Fe3Ga in Immm, +2% uniaxial strain along [010], other dimensions held by r²SCAN → softest optical mode frequency at q = 0 (negative if unstable) 127.8 1/cm
anatase-type ZrO2, at 8 GPa by GGA-PBEsol → softest optical mode frequency at q = 0 (negative if unstable) 95.93 1/cm
YRhC2 in Amm2, -1% uniaxial strain along [010] by GGA-PBEsol → softest optical mode frequency at q = 0 (negative if unstable) 156.2 1/cm
KNbSe2 in P63/mmc by GGA-PBEsol → softest optical mode frequency at q = 0 (negative if unstable) 39.95 1/cm, orientation-averaged phonon thermal conductivity at room temperature 7.246 W/m·K, κ_ph(300 K) perpendicular to the c axis 8.756 W/m·K, c-axis component of the lattice thermal conductivity tensor at room temperature 4.226 W/m·K, mean phonon thermal conductivity κ_ph at room temperature, excluding phonon-isotope scattering 7.466 W/m·K
In2Au4PBi in I4/mmm by r²SCAN → softest optical mode frequency at q = 0 (negative if unstable) -30.07 1/cm
K2TlAsCl6 in R3, -0.8% biaxial strain in the (11-20) plane by MACE-MPA-0 (machine-learned potential) → softest optical mode frequency at q = 0 (negative if unstable) 30.62 1/cm
FeCo4Ge3 in P4/mmm by GGA-PBEsol → softest optical mode frequency at q = 0 (negative if unstable) 67.50 1/cm
Ti2Sn in P63/mmc, +3% biaxial strain in the (0001) plane, other dimensions held by PET-OMat-S (machine-learned potential) → softest optical mode frequency at q = 0 (negative if unstable) 65.02 1/cm
CdHgZn2Se4 in Cm, -1% uniaxial strain along [100] by PET-MAD-S 1.6+D3(BJ) (machine-learned potential) → softest optical mode frequency at q = 0 (negative if unstable) 25.00 1/cm
Al5P2AsSb2 in R3m by PET-OMAD-S (machine-learned potential) → softest optical mode frequency at q = 0 (negative if unstable) 39.79 1/cm
TiGeO4 in I-4m2, -2.4% biaxial strain in the (110) plane by SG4 → softest optical mode frequency at q = 0 (negative if unstable) 175.4 1/cm, mean electronic dielectric constant ε_∞ 5.289, direction-averaged n(0) 2.300
Ca2Zn2Al in Immm by GGA-PBEsol → softest optical mode frequency at q = 0 (negative if unstable) 97.14 1/cm